Computed values

orthorhombic Au₂In (space group #36) was studied in PET-OMat-S (machine-learned potential) (remark: doubtful: it relaxed to a cell whose proportions differ from the given one's by over 8%; without LO-TO splitting), where its top optical phonon equals 150 cm⁻¹.
Within HSE06, chalcopyrite GeMgSb₂ (at 1.5 GPa) (remark: without LO-TO splitting) is found to have a top optical phonon of 271 cm⁻¹.
Within r2SCAN, trigonal AsBiCaO₆ (space group #149) (-1% biaxial strain in the (11-20) plane) (remark: without LO-TO splitting) is found to have a top optical phonon of 670 cm⁻¹.
Within r2SCAN, orthorhombic Au₃Zn₂ (space group #71) (on the lattice of Au3Cu2) (remark: without LO-TO splitting) is found to have a top optical phonon of 180 cm⁻¹.
Within PET-MAD-S 1.6 (machine-learned potential), monoclinic Cd₃HgTe₆Zn₂ (space group #8) (remark: without LO-TO splitting) is found to have a top optical phonon of 177 cm⁻¹.
Within PBEsol, hexagonal vanadium(III) nitride (space group #189) (on the lattice of TiN) (remark: without LO-TO splitting) is found to have a top optical phonon of 631 cm⁻¹.
rhombohedral AgBr₆Ca₂Li (space group #146) (+3% uniaxial strain along [1-100]) was studied in PBEsol (remark: without LO-TO splitting), where its top optical phonon equals 236 cm⁻¹.
Rb2LiSb (space group F-43m) was studied in PBEsol (remark: without LO-TO splitting), where its top optical phonon equals 181 cm⁻¹.
tetragonal LaMg₂Zn₂ (space group #139) (-2% biaxial strain in the (110) plane) was studied in SevenNet-l3i5 (machine-learned potential) (remark: without LO-TO splitting), where its top optical phonon equals 253 cm⁻¹.
Within SevenNet-l3i5 (machine-learned potential), cubic AlRh₂Sc (space group #225) (on the lattice of ScZrRh2) (remark: without LO-TO splitting) is found to have a top optical phonon of 221 cm⁻¹.
Within N12, tetragonal As₂CaMgNa₂ (space group #115) (remark: without LO-TO splitting) is found to have a top optical phonon of 270 cm⁻¹.
Within PBEsol, WFe2 (space group Fd-3m) (remark: without LO-TO splitting) is found to have a top optical phonon of 365 cm⁻¹.
Within PBEsol, Cu2O (space group Pn-3m) (+1% biaxial strain in the (110) plane) (remark: without LO-TO splitting) is found to have a top optical phonon of 653 cm⁻¹. Experimentally, unstrained Cu2O (Pn-3m) has a highest zone-centre phonon of 79 meV (Γ4- (Γ15-) mode).
tetragonal BrCl₅Cs₂Sn (space group #107) was studied in PET-OMat-S+D3(BJ) (machine-learned potential) (remark: without LO-TO splitting), where its top optical phonon equals 284 cm⁻¹.
monoclinic SiSn (space group #8) (at 3 GPa) was studied in PET-OMAD-S (machine-learned potential) (remark: without LO-TO splitting), where its top optical phonon equals 470 cm⁻¹.
A15 molybdenum was studied in r2SCAN (remark: without LO-TO splitting), where its top optical phonon equals 266 cm⁻¹.
GaAl2Sb3 (space group C2221) was studied in PBEsol (remark: without LO-TO splitting), where its top optical phonon equals 329 cm⁻¹.
Within PBEsol, ZnSnP2 (space group P-4m2) (remark: without LO-TO splitting) is found to have a top optical phonon of 330 cm⁻¹.
MoSi2-type AlAu₂ (+1% biaxial strain in the (001) plane, other dimensions held) was studied in EAM (force field) (remark: without LO-TO splitting), where its top optical phonon equals 220 cm⁻¹.
Within HSE06, orthorhombic magnesium silicon arsenide (space group #33) (remark: without LO-TO splitting) is found to have a top optical phonon of 413 cm⁻¹.
Within PET-MAD-S 1.6 (machine-learned potential), cubic CdPdRhZn (space group #216) (on the lattice of MgRhPdZn) (remark: without LO-TO splitting) is found to have a top optical phonon of 225 cm⁻¹.
rhombohedral GaGeSbSe₄ (space group #160) was studied in rVV10 (remark: without LO-TO splitting), where its top optical phonon equals 216 cm⁻¹.
Within PBEsol, orthorhombic Ru₂V (space group #71) (on the lattice of VNi2) (remark: without LO-TO splitting) is found to have a top optical phonon of 349 cm⁻¹.
Within r2SCAN, trigonal AsB₆P₂Sb₃ (space group #156) (-0.8% biaxial strain in the (10-10) plane) (remark: without LO-TO splitting) is found to have a top optical phonon of 767 cm⁻¹.